Computed values

Mg2HgBN3 in P6_3/mmc was studied in GAM, where its average volume per atom equals 14.9 Å^3/atom.

Mg3Zn4S5Se2 in R3m was studied in DFT-HSE06, where its calculated min. direct gap equals 2.993 eV.